Calculated properties

At the r2SCAN meta-GGA level, tetragonal CuPd₂V in P4/mmm shows a volume of 13.6 Å³/atom.
At the MS2 level, rhombohedral NaScSe₂ in R3m (in the unit cell of ScAgSe₂) shows a calculated smallest direct gap of 2.568 eV.
According to revTPSS, tetragonal Ba₂Ge₂RhRu in P4̄m2 has a density of states within about 0.2 eV of the Fermi level of 0.598 states/eV per atom.
At the DFT (PBEsol) level, cubic CoInRuSc in F4̄3m shows a lowest optical phonon at the zone centre (negative if imaginary) of 144.0 cm⁻¹.
According to DFT-LDA, PtAg in P-6m2 has a volume of 15.3 Å³/atom.
According to BEEF-vdW, trigonal As₅In₆N in P31m ((101̄0) plane strained biaxially by +1%) (remark: without LO-TO splitting) has a top optical phonon of 429 cm-1.
According to vdW-DF-cx, orthorhombic CoPTa₂ in Amm2 has a density of states within about 0.2 eV of the Fermi level of 0.907 states/eV per atom and a mean Fermi velocity of 2.786 10⁵ m/s.
At the DFT (PBEsol) level, BaTiWO6 in P312 shows a calculated smallest direct gap of 3.207 eV.